Calculations on TcSr₂Na₃O₆ (space group C2/m) with r2SCAN yield an average Bader volume of Na of 8.8 Å3, an average Bader volume of Sr of 16.5 Å3, an average Bader volume of Tc of 10.2 Å3 and an average Bader volume of O of 16.3 Å3.
Calculations on VMn₃I₈ (space group R3̄m) with r2SCAN+U+rVV10 yield an average Bader volume of Mn of 13.5 Å3, an average Bader volume of V of 13.4 Å3 and an average Bader volume of I of 43.8 Å3.
With r2SCAN+rVV10, we obtain for Bi₄Pt₂Sr (space group P4₂/mnm) an average Bader volume of Sr of 20.6 Å3, an average Bader volume of Pt of 27.4 Å3 and an average Bader volume of Bi of 28.1 Å3.
Calculations on TaNiBa₂O₆ (space group Fm3̄m) with r2SCAN+U yield an average Bader volume of Ba of 20.6 Å3, an average Bader volume of Ni of 8.2 Å3, an average Bader volume of Ta of 8.9 Å3 and an average Bader volume of O of 12.1 Å3.
With r2SCAN, we obtain for Li4CaBi2 (space group R-3m) an average Bader volume of Li of 4.2 Å3, an average Bader volume of Ca of 16.1 Å3 and an average Bader volume of Bi of 64.7 Å3.
Calculations on U₂PaNa₃S₆ (space group C2/m) with r2SCAN yield an average Bader volume of Na of 9.2 Å3, an average Bader volume of Pa of 20.7 Å3, an average Bader volume of U of 21.4 Å3 and an average Bader volume of S of 31.0 Å3.
With r2SCAN, we obtain for SnPt₂Se₃ (space group P3̄m1) an average Bader volume of Pt of 20.0 Å3, an average Bader volume of Sn of 21.8 Å3 and an average Bader volume of Se of 22.6 Å3.
With r2SCAN, we obtain for Sn₃Pb₄Ce₃ (space group Cmmm) an average Bader volume of Ce of 23.4 Å3, an average Bader volume of Pb of 30.7 Å3 and an average Bader volume of Sn of 32.3 Å3.
With r2SCAN+rVV10, we obtain for KCdBr2F (space group P21/m) an average Bader volume of K of 20.5 Å3, an average Bader volume of Cd of 16.5 Å3, an average Bader volume of Br of 37.9 Å3 and an average Bader volume of F of 16.4 Å3.
Calculations on Bi₃AsSe₂ (space group C2/c) with r2SCAN+rVV10 yield an average Bader volume of Bi of 26.9 Å3, an average Bader volume of As of 26.6 Å3 and an average Bader volume of Se of 28.3 Å3.
With r2SCAN, we obtain for SnCo₂La₂Si (space group P4mm) an average Bader volume of La of 25.2 Å3, an average Bader volume of Co of 15.2 Å3, an average Bader volume of Sn of 29.4 Å3 and an average Bader volume of Si of 24.6 Å3.
Calculations on InZrHfSc (space group P4/nmm) with r2SCAN yield an average Bader volume of Sc of 14.8 Å3, an average Bader volume of Hf of 20.9 Å3, an average Bader volume of Zr of 23.7 Å3 and an average Bader volume of In of 30.1 Å3.
Calculations on Rh₅Mg₂SiP₂ (space group P4/mbm) with r2SCAN yield an average Bader volume of Mg of 5.4 Å3, an average Bader volume of Rh of 18.0 Å3, an average Bader volume of Si of 13.5 Å3 and an average Bader volume of P of 13.5 Å3.
Calculations on Zr8Al2C3N3 (space group P-3m1) with r2SCAN yield an average Bader volume of Zr of 13.1 Å3, an average Bader volume of Al of 25.1 Å3, an average Bader volume of C of 14.3 Å3 and an average Bader volume of N of 12.8 Å3.
Calculations on Sn₂Ba₅P₆ (space group Pbam) with r2SCAN+rVV10 yield an average Bader volume of Ba of 27.7 Å3, an average Bader volume of Sn of 23.0 Å3 and an average Bader volume of P of 35.1 Å3.
Calculations on PtTl₂I₅ (space group Fmmm) with r2SCAN+rVV10 yield an average Bader volume of Tl of 32.2 Å3, an average Bader volume of Pt of 19.6 Å3 and an average Bader volume of I of 44.7 Å3.
Calculations on AmAsO₄ (space group I4₁/a) with r2SCAN yield an average Bader volume of Am of 16.8 Å3, an average Bader volume of As of 7.0 Å3 and an average Bader volume of O of 12.9 Å3.
Calculations on Ga₃InCu₂ (space group P4̄m2) with r2SCAN yield an average Bader volume of Cu of 15.3 Å3, an average Bader volume of In of 20.1 Å3 and an average Bader volume of Ga of 17.4 Å3.
With r2SCAN, we obtain for Sc4NS (space group C2/m) an average Bader volume of Sc of 17.4 Å3, an average Bader volume of N of 15.8 Å3 and an average Bader volume of S of 25.2 Å3.
With r2SCAN+U+rVV10, we obtain for TiCsI₃ (space group C2/c) an average Bader volume of Cs of 41.0 Å3, an average Bader volume of Ti of 13.4 Å3 and an average Bader volume of I of 48.2 Å3.
With r2SCAN, we obtain for Ta₂LaO₅N (space group Pc) an average Bader volume of La of 18.1 Å3, an average Bader volume of Ta of 9.4 Å3, an average Bader volume of O of 13.2 Å3 and an average Bader volume of N of 15.1 Å3.
Calculations on UKGeO₅ (space group C2/c) with r2SCAN+U yield an average Bader volume of K of 19.1 Å3, an average Bader volume of U of 15.6 Å3, an average Bader volume of Ge of 8.3 Å3 and an average Bader volume of O of 16.9 Å3.
With r2SCAN, we obtain for ZrTi2O (space group Cmmm) an average Bader volume of Zr of 17.3 Å3, an average Bader volume of Ti of 15.9 Å3 and an average Bader volume of O of 10.2 Å3.
Calculations on Ti₃Mn₂S₈ (space group C2/m) with r2SCAN yield an average Bader volume of Mn of 11.4 Å3, an average Bader volume of Ti of 8.9 Å3 and an average Bader volume of S of 24.8 Å3.